formula	space group	system	functional	density of states within about 0.4 eV of the Fermi energy [states/eV per atom]
orthorhombic Ba-Zn compound BaZn5	Cmcm	-	r²SCAN	0.377
tetragonal niobium arsenide (Nb5As4)	I4/m	substitutional Ta impurity at the Nb site (12-fold site), substituted fraction x = 1/15	LDA	0.447
tetragonal Pd-Tl compound PdTl2	I4/mcm	substitutional Pt impurity at the Pd site, substituted fraction x = 1/8	LDA	0.433
monoclinic ordered GaAs0.4Sb0.6	Cm	-	LDA	0.053